Q: What does r2SCAN+rVV10 with HSE06 band edges give for F-43m CuI(100) on P-4m2 AlInAs2(001) [zincblende (100)], fit 4 (remark: not checked against measurements)?
A: The hole barrier from the film into the substrate is 0.37 eV and the electron barrier from the substrate into the film is 1.53 eV.

Q: What does r2SCAN+rVV10 with HSE06 band edges give for Fm-3m CaF2(111) on Fm-3m ScN(100)?
A: The hole barrier from the film into the substrate is -6.04 eV and the electron barrier from the substrate into the film is 2.53 eV.